Simulation summary

| compound | space group | system | theory | remark | result |
|---|---|---|---|---|---|
| LiAg₂MoO₃F₃ | R3 | - | HSE06 | - | theoretical band gap 3.68 eV |
| Rh4PdSi2 | R-3m | - | MACE-MPA-0 (machine-learned potential) | - | arithmetic mean of the Voigt and Reuss shear moduli 31.68 GPa; Hill-averaged Young's modulus 90.13 GPa; C11 266.0 GPa; C12 237.1 GPa; C13 158.2 GPa; C33 194.8 GPa |
| CoMn₇B₄ | Amm2 | with the lattice vectors of CoNi₇B₄ | r2SCAN | doubtful | theoretical band gap 0.00 eV |
| Cu₂SnTe₃ | Cc | -3% uniaxial strain parallel to [001] | r2SCAN | - | atomic volume 28.4 Å^3/atom |
| Ni₂W₂Si₃Ge | P4mm | [100], [001] shear strain component = +4.5% | r2SCAN | - | density of electronic states g(E) within roughly 0.2 eV on either side of the Fermi level 0.672 states/eV per atom; E_strain 3.018 meV atom⁻¹; shearing stress 1.600 GPa |
| NaHg₂GaS₄ | I4̄2m | - | LDA | - | hole effective mass (harmonic mean over directions) 0.323 m_e |
| C₉H₉ClN₂O₂ | P1̄ | +2.4% biaxial strain parallel to (001) | SevenNet-0+D3(BJ) (machine-learned potential) | - | E_strain 0.473 meV atom⁻¹; mean in-plane stress σ_∥ (positive = tensile) 0.329 GPa |
| Fe₄CoNi₃ | P4mm | (100)-plane biaxial strain: +3%, cell clamped out of plane | PBEsol | - | net spin moment 1.71 Bohr magnetons per atom |
| Pt₂TiTeSe₅ | Cm | with the lattice vectors of Pt₂PdTeSe₅ | PBEsol | - | average nearest-neighbour interatomic distance 2.515 Å; ⟨d⟩ from the Ti site to its 6 NNs 2.588 Å |
| Sr₂Pt₆Si | C2/m | +3% uniaxial strain parallel to [100] | SCAN+rVV10 | - | density of electronic states g(E) within roughly 0.2 eV on either side of the Fermi level 0.330 states/eV per atom |
| antiperovskite Li₃SeH | - | +0.5% biaxial strain parallel to (111) | DD-RSH-CAM | - | theoretical smallest valence-to-conduction band gap at the same k-point 5.553 eV |
| CoCuAl | P3m1 | - | PBEsol | - | bulk elastic modulus 144 GPa |